DFT results

1. the reaction SiH3CH3* → CH3* + SiH3* on Si-terminated CoSi2(111) precovered with 3.4 (EtCp) per nm², 1.49 nm² cell: RPBE//rev-vdW-DF2 (remark: the layer has a lower arrangement that the search missed; only an estimate, as no saddle converged) transition-state energy referenced to the vapour-phase reactant 4.05 eV
2. splitting of surface-bound Si<sub>2</sub>Cl<sub>6</sub> into surface-bound SiCl<sub>2</sub>SiCl<sub>3</sub> and one chlorine adatom on the Si termination of C54-TiSi<sub>2</sub>(111) precovered with C<sub>6</sub>H<sub>6</sub> at an areal density of 1.7 nm⁻², 1.82 nm² surface supercell: RPBE//rev-vdW-DF2 transition-state energy referenced to the vapour-phase reactant 1.26 eV
3. the reaction (CH3)2NNH2* → CH3N(CH2)NH2* + H* on Rh(111) precovered with 9.9 F per nm², 1.01 nm² cell: r2SCAN+rVV10//rev-vdW-DF2 (remark: the same calculation in rev-vdW-DF2 missed its lab check on clean surfaces' barriers; any barrier to entering the layer is left out; the slab's lower magnetic state isn't used) transition-state energy referenced to the vapour-phase reactant -2.80 eV
4. reaction Ru(cymene)(chd)* → Ru(cyclo[CH2CHCHCHCHCH])(cymene)* + H* on Ru(0001) precovered with 5.0 O per nm², 1.59 nm² cell, chd: 1,3-cyclohexadiene, cymene: p-cymene: r2SCAN+rVV10//rev-vdW-DF2 (remark: the same calculation in rev-vdW-DF2 missed its lab check on clean surfaces' barriers; any barrier to entering the layer is left out) transition-state energy referenced to the vapour-phase reactant -0.98 eV
5. MoOCl<sub>4</sub>(ads) → MoOCl<sub>3</sub>(ads) + Cl(ads) on Mo(321) at a Si precoverage of 5.4 nm⁻², 1.11 nm² surface supercell: optB88-vdW//rev-vdW-DF2 (remark: the same calculation in rev-vdW-DF2 missed its lab check on clean surfaces' barriers; further bonds break past the saddle) transition-state energy referenced to the vapour-phase reactant -4.21 eV, ΔE<sub>TS</sub> relative to the clean surface (gas-phase reference for both) 2.51 eV
6. surface reaction H<sub>2</sub>O_ad → OH_ad + H_ad on Si-terminated WSi<sub>2</sub>(112) (tetragonal phase) in the presence of 14.5 coadsorbed O per nm², 1.24 nm² surface supercell: r2SCAN+rVV10//rev-vdW-DF2 (remark: the same calculation in rev-vdW-DF2 missed its lab check on clean surfaces' barriers; the layer has a lower arrangement that the search missed; the surface itself rearranges; the layer rearranges into a higher form than its reference, and a lower one may exist; may include a further rebuilding of the surface; any barrier to entering the layer is left out; only an estimate, as no saddle converged) transition-state energy referenced to the vapour-phase reactant -0.10 eV
7. reaction Ti(CH<sub>3</sub>)Cl<sub>3</sub>* → TiCl<sub>3</sub>* + CH<sub>3</sub>* on Al-terminated Al<sub>3</sub>Ti(110) precovered with 5.7 C<sub>2</sub>H<sub>5</sub> per nm², 1.4 nm² surface supercell: rev-vdW-DF2 (remark: this method missed its lab check on clean surfaces' barriers; the program warned about an electronic state; the layer rearranges into a higher form than its reference, and a lower one may exist; a lower path may have been missed; only an estimate, as no saddle converged) transition-state energy referenced to the vapour-phase reactant 1.60 eV
8. SiH<sub>2</sub>I<sub>2</sub>* dissociation into SiH<sub>2</sub>I* and I* on Si-terminated NbSi<sub>2</sub>(10-12) with 16.3 preadsorbed F atoms per nm², 1.53 nm² surface supercell: r2SCAN+rVV10//rev-vdW-DF2 (remark: the same calculation in rev-vdW-DF2 missed its lab check on clean surfaces' barriers; the layer has a lower arrangement that the search missed; the surface itself rearranges; the layer rearranges into a higher form than its reference, and a lower one may exist; may include a further rebuilding of the surface; only an estimate, as no saddle converged) transition-state energy referenced to the vapour-phase reactant 1.99 eV
9. Ir(CH<sub>2</sub>CHCH<sub>2</sub>)<sub>3</sub>(ads) → Ir(CH<sub>2</sub>CHCH<sub>2</sub>)<sub>2</sub>(CH<sub>2</sub>CCH<sub>2</sub>)(ads) + H(ads) on Ir(111) at a CH<sub>2</sub>CHCH<sub>2</sub> precoverage of 3.1 nm⁻², 1.61 nm² surface supercell: rev-vdW-DF2 (remark: this method missed its lab check on clean surfaces' barriers; any barrier to entering the layer is left out) transition-state energy referenced to the vapour-phase reactant -0.22 eV
10. reaction AlH(CH3)2* → Al(CH3)2* + H* on Al-terminated γ-TiAl(110) precovered with 7.3 Br per nm², 1.37 nm² surface supercell: RPBE//rev-vdW-DF2 (remark: the layer has a lower arrangement that the search missed; the barrier may be too high, as the path starts above the reactants' lowest state; the saddle has no imaginary mode on a rigid slab; the surface itself rearranges; may include a further rebuilding of the surface; any barrier to entering the layer is left out) transition-state energy referenced to the vapour-phase reactant 0.66 eV
11. the reaction Al(CH3)2Cl* → Al(CH3)2* + Cl* on Al-terminated Al3Ta(110) precovered with 8.6 CH3O per nm², 1.4 nm² cell: RPBE//rev-vdW-DF2 (remark: the layer has a lower arrangement that the search missed; the saddle has no imaginary mode on a rigid slab; the surface itself rearranges; the layer rearranges into a higher form than its reference, and a lower one may exist) transition-state energy referenced to the vapour-phase reactant 4.03 eV
12. reaction Cu(P(CH3)3)(Cp)* → Cu(cyclo[CCHCHCHCH])(P(CH3)3)* + H* on Al-terminated θ-CuAl2(001) precovered with 6.0 C2H5 per nm², 1.83 nm² surface supercell: RPBE//rev-vdW-DF2 (remark: the barrier may be too high, as the path starts above the reactants' lowest state; the surface itself rearranges; the layer rearranges into a higher form than its reference, and a lower one may exist; the search may have missed a lower arrangement of the layer) transition-state energy referenced to the vapour-phase reactant 4.31 eV